Calculations on LaCrN2 (Cmce) with r2SCAN meta-GGA yield an intraband plasma frequency of 2.14 eV, an rms band velocity at the Fermi level of 2.41 ×10⁵ m/s, a resistivity–mean free path product (ρλ) of 28.2 ×10⁻¹⁶ Ω m², an ω_p,min of 1.87 eV, a maximum plasma frequency of 2.43 eV and an electrical resistivity times electron mean free path (ρ·λ) for transport along the best axis of 21.9 ×10⁻¹⁶ Ω m².
With r2SCAN meta-GGA, we obtain for Zr3Ga3Al (C2/m) an intraband plasma frequency of 2.37 eV, an rms band velocity at the Fermi level of 3.01 ×10⁵ m/s, a resistivity–mean free path product (ρλ) of 28.5 ×10⁻¹⁶ Ω m², an ω_p,min of 2.15 eV, a maximum plasma frequency of 2.61 eV and an electrical resistivity times electron mean free path (ρ·λ) for transport along the best axis of 26.1 ×10⁻¹⁶ Ω m².
With r2SCAN meta-GGA, we obtain for ZrNi2Ir (Pmmn) an intraband plasma frequency of 3.22 eV, an rms band velocity at the Fermi level of 2.95 ×10⁵ m/s, a resistivity–mean free path product (ρλ) of 16.9 ×10⁻¹⁶ Ω m², an ω_p,min of 2.82 eV, a maximum plasma frequency of 3.67 eV and an electrical resistivity times electron mean free path (ρ·λ) for transport along the best axis of 13.2 ×10⁻¹⁶ Ω m².
With r2SCAN meta-GGA, we obtain for ordered Ta0.3Nb0.7 (C2/m) an intraband plasma frequency of 7.16 eV, an rms band velocity at the Fermi level of 5.12 ×10⁵ m/s, a resistivity–mean free path product (ρλ) of 5.30 ×10⁻¹⁶ Ω m², an ω_p,min of 7.09 eV, a maximum plasma frequency of 7.20 eV and an electrical resistivity times electron mean free path (ρ·λ) for transport along the best axis of 5.24 ×10⁻¹⁶ Ω m².
Calculations on Ni3B (P21/m) with r2SCAN meta-GGA yield an intraband plasma frequency of 4.31 eV, an rms band velocity at the Fermi level of 3.49 ×10⁵ m/s, a resistivity–mean free path product (ρλ) of 9.74 ×10⁻¹⁶ Ω m², an ω_p,min of 3.92 eV, a maximum plasma frequency of 4.55 eV and an electrical resistivity times electron mean free path (ρ·λ) for transport along the best axis of 8.78 ×10⁻¹⁶ Ω m².
Calculations on Y5Mg4Pt2 (Pbam) with r2SCAN meta-GGA yield an intraband plasma frequency of 2.32 eV, an rms band velocity at the Fermi level of 2.38 ×10⁵ m/s, a resistivity–mean free path product (ρλ) of 23.7 ×10⁻¹⁶ Ω m², an ω_p,min of 1.82 eV, a maximum plasma frequency of 2.86 eV and an electrical resistivity times electron mean free path (ρ·λ) for transport along the best axis of 18.0 ×10⁻¹⁶ Ω m².
Calculations on Ni6Cu5Ga (Immm) with r2SCAN meta-GGA yield an intraband plasma frequency of 5.00 eV, an rms band velocity at the Fermi level of 4.20 ×10⁵ m/s, a resistivity–mean free path product (ρλ) of 9.04 ×10⁻¹⁶ Ω m², an ω_p,min of 4.58 eV, a maximum plasma frequency of 5.27 eV and an electrical resistivity times electron mean free path (ρ·λ) for transport along the best axis of 8.31 ×10⁻¹⁶ Ω m².
With r2SCAN meta-GGA, we obtain for ZnInP (R-3m) an intraband plasma frequency of 3.76 eV, an rms band velocity at the Fermi level of 7.55 ×10⁵ m/s, a resistivity–mean free path product (ρλ) of 27.9 ×10⁻¹⁶ Ω m², an ω_p,min of 3.01 eV, a maximum plasma frequency of 4.08 eV and an electrical resistivity times electron mean free path (ρ·λ) for transport along the best axis of 24.2 ×10⁻¹⁶ Ω m².
Calculations on CaRuO3 (P6322) with r2SCAN meta-GGA yield an intraband plasma frequency of 2.55 eV, an rms band velocity at the Fermi level of 3.42 ×10⁵ m/s, a resistivity–mean free path product (ρλ) of 29.1 ×10⁻¹⁶ Ω m², an ω_p,min of 0.15 eV, a maximum plasma frequency of 4.40 eV and an electrical resistivity times electron mean free path (ρ·λ) for transport along the best axis of 9.76 ×10⁻¹⁶ Ω m².
With r2SCAN meta-GGA, we obtain for ordered Hf0.25Ti0.75N (Pm-3m) an intraband plasma frequency of 7.35 eV, an rms band velocity at the Fermi level of 7.18 ×10⁵ m/s and a resistivity–mean free path product (ρλ) of 6.65 ×10⁻¹⁶ Ω m².
Calculations on Y2GaTe (Cmcm) with r2SCAN+rVV10 yield an intraband plasma frequency of 2.70 eV, an rms band velocity at the Fermi level of 3.51 ×10⁵ m/s, a resistivity–mean free path product (ρλ) of 25.8 ×10⁻¹⁶ Ω m², an ω_p,min of 2.28 eV, a maximum plasma frequency of 3.37 eV and an electrical resistivity times electron mean free path (ρ·λ) for transport along the best axis of 17.3 ×10⁻¹⁶ Ω m².
With r2SCAN meta-GGA, we obtain for Rh2Zn2Si (P4/mbm) an intraband plasma frequency of 4.93 eV, an rms band velocity at the Fermi level of 5.67 ×10⁵ m/s, a resistivity–mean free path product (ρλ) of 12.7 ×10⁻¹⁶ Ω m², an ω_p,min of 3.77 eV, a maximum plasma frequency of 6.67 eV and an electrical resistivity times electron mean free path (ρ·λ) for transport along the best axis of 7.26 ×10⁻¹⁶ Ω m².
With r2SCAN meta-GGA, we obtain for Rb2YTe3O12 (R-3m) an intraband plasma frequency of 1.05 eV, an rms band velocity at the Fermi level of 1.46 ×10⁵ m/s, a resistivity–mean free path product (ρλ) of 66.2 ×10⁻¹⁶ Ω m², an ω_p,min of 0.79 eV, a maximum plasma frequency of 1.44 eV and an electrical resistivity times electron mean free path (ρ·λ) for transport along the best axis of 36.9 ×10⁻¹⁶ Ω m².
With r2SCAN meta-GGA, we obtain for HoPd2Ge (Pnma) an intraband plasma frequency of 2.37 eV, an rms band velocity at the Fermi level of 3.60 ×10⁵ m/s, a resistivity–mean free path product (ρλ) of 34.2 ×10⁻¹⁶ Ω m², an ω_p,min of 1.99 eV, a maximum plasma frequency of 2.81 eV and an electrical resistivity times electron mean free path (ρ·λ) for transport along the best axis of 24.8 ×10⁻¹⁶ Ω m².
With r2SCAN meta-GGA, we obtain for Ca3Ag7Ge4 (Imm2) an intraband plasma frequency of 3.49 eV, an rms band velocity at the Fermi level of 5.82 ×10⁵ m/s, a resistivity–mean free path product (ρλ) of 25.5 ×10⁻¹⁶ Ω m², an ω_p,min of 2.48 eV, a maximum plasma frequency of 4.58 eV and an electrical resistivity times electron mean free path (ρ·λ) for transport along the best axis of 15.7 ×10⁻¹⁶ Ω m².
With r2SCAN meta-GGA, we obtain for Ca3Mg2Al7 (R-3m) an intraband plasma frequency of 4.84 eV, an rms band velocity at the Fermi level of 7.27 ×10⁵ m/s, a resistivity–mean free path product (ρλ) of 15.9 ×10⁻¹⁶ Ω m², an ω_p,min of 4.13 eV, a maximum plasma frequency of 5.16 eV and an electrical resistivity times electron mean free path (ρ·λ) for transport along the best axis of 14.0 ×10⁻¹⁶ Ω m².